{"formula": "diamond cubic Si", "sg": "Fd-3m", "case": "vacancy-O pair (Vac_Si–O_i), charge +1, spin 1/2, about C2v symmetry, nucleus: Si with 4 Si at 2.36 Å, 5.74 Å from the atom with the most spin, mean of 4 alike", "xc": "DD-PBE0 on HSE06 geometries", "remark": "the isotropic part lacks core polarization", "isotropic ²⁹Si hyperfine coupling a [MHz]": -10.7, "axial ²⁹Si hyperfine coupling b (A∥ = a + 2b) [MHz]": -1.48}